In the lab, Mg0.5Zn0.5O (alloy) shows a band gap of 4.5 eV (film).
Q: What does AM05 give for the (100) facet of monoclinic ordered Mg$_{0.5}$Zn$_{0.5}$O in C2/m (6.4 Å film)?
A: The calculated VBM–CBM gap is 2.28 eV.

In the lab, bulk InLiTe2 (tetragonal, I-42d) shows a band gap of 1.5 eV (direct).
Q: What does PBE give for the (110) facet of chalcopyrite InLiTe$_{2}$ (4.6 Å film)?
A: The calculated VBM–CBM gap is 1.69 eV.

Q: What does HSE06 give for tetragonal PbZrBa$_{2}$O$_{6}$ in P4/mmm?
A: The calculated VBM–CBM gap is 1.53 eV.

As measured, bulk AlP (zincblende, F-43m) has a band gap of 2.43 eV (300 K, indirect).
Task: estimate the HSE06@PBE result for the (110) surface of zinc-blende AlP in F-43m (15.5 Å film).
Answer: calculated VBM–CBM gap 1.93 eV

Measurements on SiO2 (amorphous, fused silica) find a band gap of 9.0 eV (298 K).
Q: What does LDA give for β-quartz SiO$_{2}$?
A: The calculated VBM–CBM gap is 5.41 eV.

Measurements on bulk ZnTe (F-43m) find a band gap of 2.26 eV (bulk).
Q: What does HSE06@PBE give for the (110) facet of cubic ZnTe in F$\bar{4}$3m (8.5 Å film)?
A: The calculated VBM–CBM gap is 2.72 eV.

Q: What does vdW-DF-cx give for a (001) film of AgCl (about 11 Å thick, with Li for the outermost Ag)?
A: The calculated VBM–CBM gap is 2.01 eV.

As measured, FeCo (phase not stated) has a band gap of 0 eV (metallic, no gap).
Q: What does PBEsol give for rhombohedral FeCo in R$\bar{3}$m?
A: The calculated VBM–CBM gap is 0.00 eV.

Q: What does SCAN give for monoclinic TiGe$_{2}$O$_{6}$ in C2?
A: The calculated VBM–CBM gap is 4.53 eV.

Task: estimate the PBEsol result for ScZr3N in Cmcm.
Answer: calculated VBM–CBM gap 0.00 eV

Task: estimate the revPBE result for a (11$\bar{2}$0) slab of ordered Cd$_{0.25}$Zn$_{0.75}$S (about 8 Å thick (on the ordered crystal's own axes), with Te for the outermost S).
Answer: calculated VBM–CBM gap 2.32 eV

Experiment gives Si0.5Ge0.5 (alloy, amorphous) an optical gap of 1.43 eV (film, hydrogenated a-Si,Ge:H, about 50 at.% Ge, magnetron sputtered, Tauc plot).
Task: estimate the r2SCAN result for the (11$\bar{2}$0) facet of hexagonal ordered Si$_{0.5}$Ge$_{0.5}$ in P$\bar{6}$m2 (9.8 Å film, hydrogen-capped).
Answer: calculated VBM–CBM gap 1.49 eV